According to hybrid DFT (HSE06), the (110) surface of Ba2ZnGe2O7 (P-421m) (ending in Ba over 2 O, from the bulk band edges) has an electron affinity (EA) of 0.82 eV.

At the hybrid DFT (HSE06) level, the (011) syngenite K2Ca(SO4)2·H2O surface (H (out of H2O) termination above O, OH (out of H2O) and O, from the bulk band edges) shows an electron affinity (EA) of -0.14 eV.

According to DFT (r2SCAN), the (110) Fe3 O3 Se2 Sr2 surface (Pbam) (Fe termination above O, from the bulk band edges) has an electron affinity (EA) of 3.49 eV.

According to r²SCAN+U, a (10-12) slab of strontium magnesium cobalt fluoride (SrMgCoF6) (P-31c) (2 F termination above 2 F and MgCo, from the bulk band edges) has an electron affinity (EA) of 2.61 eV.

According to r²SCAN+rVV10, the (001) surface of ReOF4 (C2/c) (ending in O over F and ReF2, from the bulk band edges) has an electron affinity (EA) of 5.28 eV.

At the hybrid DFT (HSE06) level, the (001) defect chalcopyrite HgAl2S4 surface (a half-occupied layer of Al termination above 2 S, from the bulk band edges) shows an electron affinity (EA) of 4.89 eV.

According to DFT (r2SCAN), the (10-10) surface of Rb2Mo3O9(SeO3) (P63) (ending in O (out of MoO4) over half a plane of Se, O, MoO3 (out of MoO4) and MoO2, from the bulk band edges) has an electron affinity (EA) of 4.46 eV.

At the DFT (r2SCAN) level, the (001) surface of Ga2TiO5 (Cmcm) (ending in Ga over O, from the bulk band edges) shows an electron affinity (EA) of 3.42 eV.

At the hybrid DFT (HSE06) level, the (011) surface of CuInSeS (I212121) (ending in Cu over S, from the bulk band edges) shows an electron affinity (EA) of 4.79 eV.

At the hybrid DFT (HSE06) level, the (001) surface of chalcopyrite BeSnAs2 (I-42d) (ending in half a plane of As over BeSn, from the bulk band edges) shows an electron affinity (EA) of 4.05 eV.

According to hybrid DFT (HSE06), the (10-10) hexagonal BaAl2O4 surface (P63) (O termination above 2 Al, from the bulk band edges) has an electron affinity (EA) of 1.89 eV.

At the DFT (r2SCAN) level, a (100) slab of calcium oxide (CaO2) (Pna21) (O termination above Ca, from the bulk band edges) shows an electron affinity (EA) of 0.29 eV.